| Formula | Space group | Theory | Remark | Result |
|---|---|---|---|---|
| tetragonal Tl₂GeCl₄ | I4/mmm, tetragonal | r2SCAN+rVV10 | - | mean Bader basin volume (Tl) 33.2 Å³; mean Bader basin volume (Ge) 14.8 Å³; mean Bader basin volume (Cl) 30.7 Å³ |
| tetragonal Mg₂HfIn | P4/mmm, tetragonal | r2SCAN | - | states at the Fermi level per eV per atom of its element (Hf 5d) 1.17; states at the Fermi level per eV per atom of its element (In 5s) 0.005; states at the Fermi level per eV per atom of its element (In 5p) 0.17 |
| monoclinic MgPdCm₂O₆ | P2₁/c, monoclinic | r2SCAN | - | electron density of states mass 4.4 m_e; effective density of conduction states at 300 K 2.3e+20 per cm³; distance to the next conduction band of its spin 0.00 eV; hole mass 11 m_e; hole density of states mass 16 m_e; effective density of valence states at 300 K 1.7e+21 per cm³ |
| hexagonal CsYSeS | P6₃mc, hexagonal | HSE06 | - | computed least direct gap 3.54 eV; computed band gap with spin-orbit coupling 2.69 eV; computed least direct gap with spin-orbit coupling 3.47 eV |
| cubic LiScMgPt | F4̄3m, cubic | r2SCAN | - | volume 17.1 Å³ per atom |
| monoclinic Mn₄CoNi₃Ge₄ | Pm, monoclinic | r2SCAN | - | log moment slope with log volume 0.99; hydrostatic bulk modulus 115 GPa |
| monoclinic Zr₄Au₂In₅ | P2/m, monoclinic | r2SCAN | - | unscreened plasma energy of free electrons 3.26 eV; least unscreened plasma energy over polarisations 2.09 eV; lowest plasmon 13.49 eV; sunlight absorbed by an opaque piece 44 %; daylight through a 10 nm film 22 %; width of hyperbolic range 0.00 eV |
| FeHfF6 | Immm | r2SCAN+U shifted to the HSE06 gap | - | refractive index at 589 nm (along a) 1.45; refractive index at 589 nm (along b) 1.45; refractive index at 589 nm (along c) 1.46 |
| HfRh6Si4 | P-6m2 | r2SCAN | metallic, and in good metals electrons carry most of the heat | bulk over shear modulus 2.50; longitudinal sound speed 6.10 km/s; transverse sound speed 3.12 km/s; mean sound speed 3.49 km/s; Debye temperature 432 K; minimum lattice thermal conductivity 1.2 W/(m K) |
| Sr2YIrO6 | Fm-3m | r2SCAN | - | absorption of a small sphere in water (400 to 700 nm) 8.1 μm²/μm³; absorption of a small sphere in water (700 to 1350 nm) 2.4 μm²/μm³ |
| tetragonal Co₃CuAl₄ | P4/mmm, tetragonal | r2SCAN | - | reflectance (450 nm) 41 %; reflectance (550 nm) 46 %; reflectance (633 nm) 51 %; reflectance (650 nm) 53 % |
| orthorhombic BaIr₂Zn₅ | Immm, orthorhombic | r2SCAN | - | mean Bader basin volume (Ba) 27.8 Å³; mean Bader basin volume (Ir) 25.4 Å³; mean Bader basin volume (Zn) 17.0 Å³ |
| HfTi2CuN | P4/mmm | r2SCAN | metallic, and in good metals electrons carry most of the heat | bulk over shear modulus 1.88; longitudinal sound speed 6.05 km/s; transverse sound speed 3.38 km/s; mean sound speed 3.76 km/s; Debye temperature 460 K; minimum lattice thermal conductivity 1.2 W/(m K) |
| orthorhombic BaRhAs₂ | Cmcm, orthorhombic | r2SCAN | - | electrons per atom (filled shells, Ba 5p) 6.0; band centre from the Fermi level (filled shells, Ba 5p) -13.22 eV; electrons per atom (filled shells, Rh 4d) 8.4; band centre from the Fermi level (filled shells, Rh 4d) -2.65 eV; electrons per atom (filled shells, As 4s) 1.7; band centre from the Fermi level (filled shells, As 4s) -10.94 eV |
| cubic Ba₆Bi₂ON | Fm3̄m, cubic | r2SCAN+rVV10 | metallic, and in good metals electrons carry most of the heat | bulk over shear modulus 1.65; longitudinal sound speed 3.44 km/s; transverse sound speed 1.99 km/s; mean sound speed 2.21 km/s; Debye temperature 206 K; minimum lattice thermal conductivity 0.40 W/(m K) |
| tetragonal SrNi₂Fe₂O₇ | I4/mmm, tetragonal | r2SCAN+U | - | mean Bader basin volume (Sr) 16.2 Å³; mean Bader basin volume (Ni) 7.8 Å³; mean Bader basin volume (Fe) 7.0 Å³; mean Bader basin volume (O) 11.7 Å³ |
| orthorhombic SrAuIn₄ | Pmma, orthorhombic | r2SCAN | - | states at the Fermi level 0.42 per eV per atom |
| Heusler Co₂ZrAl | - | r2SCAN | - | energy of formation -0.51 eV per atom |
| hexagonal Ti₆AlGe | P6̄m2, hexagonal | r2SCAN | - | interband ε2 (0.5 eV) 81; interband ε2 (0.75 eV) 58; interband ε2 (1 eV) 42; interband ε2 (1.25 eV) 31; interband ε2 (1.5 eV) 24; interband ε2 (2 eV) 26 |
| Mo4P3 | Pnma | r2SCAN | - | interband ε2 (3 eV) 18; interband ε2 (5 eV) 12 |
| triclinic Y₁₃In₂ | P1̄, triclinic | r2SCAN | - | net moment 0.00 μB per atom |
| Nb7Mo5 | Cmmm | r2SCAN | - | bulk modulus 213 GPa |
| rhombohedral La₆RhIr₂N | R3, rhombohedral | r2SCAN | - | states at the Fermi level per eV per atom of its element (La 5d) 0.38; states at the Fermi level per eV per atom of its element (La 4f) 0.034; states at the Fermi level per eV per atom of its element (Rh 4d) 0.098; states at the Fermi level per eV per atom of its element (Ir 5d) 0.10; states at the Fermi level per eV per atom of its element (N 2p) 0.052 |
| orthorhombic Ta₂Co₃ | Fdd2, orthorhombic | r2SCAN | - | field gradient Vzz (Ta) -9.26 ×10²¹ V/m²; field gradient's asymmetry (Ta) 0.98; quadrupole coupling size (Ta) 710 MHz; highest NQR line (Ta) 136 MHz |